Computed values

Task: estimate the PBEsol on HSE06 bands+SOC result for magnesia (MgO) (Fm-3m, cubic) (under uniaxial strain of +1% in the [001] direction).
Answer: μ<sub>n</sub> (directional avg., T = 300 K) 307.1 cm² V⁻¹ s⁻¹, electron mobility along the stress direction at 300 K 301.9 cm² V⁻¹ s⁻¹ and electron mobility μ<sub>e</sub> at 300 K averaged over directions normal to the stress axis 309.7 cm² V⁻¹ s⁻¹
In the lab, unstrained MgO (rocksalt, Fm-3m) shows an electron mobility of 10 cm²/(V s) (300 K, Hall mobility).

Q: What does rVV10 give for Ti<sub>2</sub>HgCl<sub>4</sub> (C2/m, monoclinic) (pressurized to 0.5 GPa)?
A: The lowest optical phonon frequency at Γ (imaginary shown as negative) is 11.25 cm⁻¹.

Q: What does PBEsol give for InGeTe<sub>2</sub> (R-3m, rhombohedral) (+1.5% (0001) biaxial strain)?
A: The atomic volume is 27.7 Å3/atom.

Task: estimate the Stillinger-Weber (force field) result for Hg<sub>4</sub>Zn<sub>4</sub>Se<sub>5</sub>S<sub>3</sub> (P1, triclinic).
Answer: transverse wave speed c<sub>T</sub> in a polycrystalline solid 1.974 km/s and Debye temperature from elastic constants 227.7 K

Task: estimate the MACE-MPA-0 (machine-learned potential) result for AuPdCuSn (I-4m2).
Answer: lowest optical phonon frequency at Γ (imaginary shown as negative) 71.32 cm⁻¹

Q: What does PET-OMAD-S (machine-learned potential) give for SnGe<sub>2</sub>Si<sub>5</sub> (I-42m, tetragonal)?
A: The atomic volume is 22.2 Å3/atom.

Q: What does PBEsol give for AgZn<sub>2</sub>InO<sub>4</sub> (I-42m, tetragonal)?
A: The atomic volume is 13.6 Å3/atom.

Q: What does HSE06 give for Ba<sub>2</sub>LaBiO<sub>6</sub> (C2/m, monoclinic)?
A: The cell parameter a is 10.67 Å, the b-axis lattice constant is 6.188 Å, the lattice parameter c is 6.240 Å, the calculated density is 7.073 g/cm3, the average distance from each atom to its closest neighbor is 2.245 Å and the lattice angle β of the conventional cell is 125.1 °.

Q: What does PBEsol give for europium(III) oxychloride (EuOCl) (R-3m, rhombohedral) (remark: without LO-TO splitting)?
A: The top zone-centre optical mode is 410 cm⁻¹.

Task: estimate the r2SCAN+D3(BJ)-ATM result for Al<sub>4</sub>GeHfO<sub>10</sub> (Amm2, orthorhombic).
Answer: atomic volume 10.4 Å3/atom

Q: What does r2SCAN+rVV10 give for Si3GeO8 (P1) (remark: doubtful: it includes the strain energy of another functional's geometry)?
A: The ΔE<sub>mix</sub> vs. Ama2 GeO<sub>2</sub> and Ama2 SiO<sub>2</sub> is 6.538 meV atom⁻¹.

Q: What does PBEsol give for ScNbCo<sub>4</sub> (F-43m, cubic)?
A: The atomic volume is 12.5 Å3/atom.